Computed values

Crystal; Symmetry; Case; Theory; Remark; Ionization energy [eV]
RaSrCdSb₂; Cmc2₁, No. 36; (010)-oriented surface, 9.4 Å film; DFT (PBEsol); -; 2.48
Cs₂In₂As₂S; -; thin film exposing the (110) face, about 12 Å thick (on the ordered crystal's own axes); DFT-LDA; -; 3.31
KCl₂; C2/m, No. 12; (010)-oriented surface, 6.5 Å film; DFT-LDA; -; 5.79
WSSe; Pnnm, No. 58; free-standing 2D crystal, 1 layer; mTASK; -; 5.29
ScAsSe; Pnma, No. 62; (001)-oriented surface, 4.5 Å film; hybrid DFT (HSE06); -; 5.83
InGa3PAs3; R3m; (11-20) surface, 4.0 Å film; DFT (r2SCAN); -; 5.53
KLaS2; R-3m; (11-20) surface, 8.5 Å film; DFT (r2SCAN); -; 4.64
Ag₂SnTe₃; Cmc2₁, No. 36; (100)-oriented surface, 13.5 Å film; HISS; -; 5.53
Sr₄O₃F₂; C2/m, No. 12; (010)-oriented surface, 5.4 Å film; DFT (PBEsol); -; 3.30
YBO₂Se; Cmc2₁, No. 36; (100)-oriented surface, 8.4 Å film; hybrid DFT (HSE06); -; 5.58
Pb₂RuBiO₆; -; thin film exposing the (001) face, about 8 Å thick (on the ordered crystal's own axes); hybrid DFT (HSE06); not the ground state; 5.11
BaAg2GeS4; I222; (001) surface, 15.9 Å film; DFT (PBEsol); -; 4.79